Computed values

Within HSE06 hybrid DFT, a neutral missing uranium atom (v$_{U}$) in UNiO$_4$ (Imma) (supercell size: 24 atoms) (remark: doubtful: the cell, or its vacuum, may be too small for this result) is found to have a total spin moment m$_s$ of the cell of 4 μB and a largest atomic spin magnetic moment of 1.259 μB.
Within HSE06+D3, a sheet of Bi3Sb3S4Te5 (P1) (1 layer) is found to have a calculated minimum direct energy gap of 1.409 eV.